HSE06 gives a neutral Au vacancy (site 3 of 3) in Pd3Au2Al [C2/m] (36-atom cell, from the pure elements) (remark: doubtful: it includes the strain energy of another functional's geometry) a defect formation enthalpy ΔHf of 1.23 eV.

HSE06+D3(BJ) predicts that a neutral bromine vacancy (V_Br) (site 2 of 3) in TiBr2I [Amm2, no. 38] (32-atom cell, from the pure elements) (remark: doubtful: it includes the strain energy of another functional's geometry) has a defect formation enthalpy ΔHf of 3.73 eV.

r²SCAN+SOC predicts that a neutral tin vacancy (V_Sn) (12-fold site) in Sn7Pd4Sr3 [P-1, no. 2] (28-atom cell, from the pure elements) (remark: doubtful: it includes the strain energy of another functional's geometry) has a defect formation enthalpy ΔHf of 0.89 eV.

HSE06 predicts that a neutral S vacancy (next to 4 Zn) in MgZn5S3Se3 [Cm] (36-atom cell, from the pure elements) has a defect formation enthalpy ΔHf of 4.00 eV.

optB88-vdW gives a neutral arsenic vacancy (V_As) (site 3 of 3) in Al7P3As3Sb [Imm2, no. 44] (28-atom cell, from the pure elements) (remark: doubtful: it includes the strain energy of another functional's geometry) a defect formation enthalpy ΔHf of 3.73 eV.

PBEsol gives a neutral La vacancy (next to 10 La and 2 Mg) in MgLa7 [Fm-3m] (32-atom cell, Mg-rich) a defect formation enthalpy ΔHf of 1.63 eV.

r2SCAN gives a neutral Se vacancy (site 1 of 7) in Cd8SSe7 [P3m1] (48-atom cell, from the pure elements) a defect formation enthalpy ΔHf of 3.12 eV.

MACE-MPA-0 (machine-learned potential) gives neutral interstitial oxygen (O_i) in ordered Mg0.25Cd0.75Te [I-42m, no. 121] (40-atom cell, from the pure elements) a defect formation enthalpy ΔHf of -0.80 eV.

PBEsol gives a neutral Al vacancy (site 5 of 7) in CoAl3 [P-1] (32-atom cell, Co-rich) a defect formation enthalpy ΔHf of 0.86 eV.

r2SCAN predicts that a neutral As vacancy (next to 4 Ga) in Ga7AlAs2Sb6 [Cm] (32-atom cell, from the pure elements) has a defect formation enthalpy ΔHf of 3.22 eV.

MACE-MPA-0+D3(BJ) (machine-learned potential) predicts that a neutral hydrogen interstitial (H_i) in PdRb2H6 [Fm-3m, no. 225] (36-atom cell, from the pure elements) has a defect formation enthalpy ΔHf of 0.24 eV.

PBEsol gives a neutral Se vacancy (site 2 of 2) in Y4GaTeSe2 [P2/m] (32-atom cell, from the pure elements) a defect formation enthalpy ΔHf of 4.35 eV.

BEEF-vdW gives a neutral magnesium-on-zinc antisite defect (Mg_Zn) in Zn3CoMg2 [R-3m, no. 166] (24-atom cell, from the pure elements) a defect formation enthalpy ΔHf of 0.55 eV.

HSE06 predicts that a neutral tin vacancy (V_Sn) in SnHf3N2 [P63/mmc, no. 194] (36-atom cell, from the pure elements) (remark: doubtful: it includes the strain energy of another functional's geometry) has a defect formation enthalpy ΔHf of 2.07 eV.

PBEsol gives a neutral W-on-Sc antisite in Ra2ScWO6 [Fm-3m] (40-atom cell, from the pure elements) a defect formation enthalpy ΔHf of 5.36 eV.

optB88-vdW predicts that a neutral tin interstitial (Sn_i) in SnGa2ZnSr [Imm2, no. 44] (25-atom cell, from the pure elements) (remark: doubtful: it includes the strain energy of another functional's geometry) has a defect formation enthalpy ΔHf of 3.40 eV.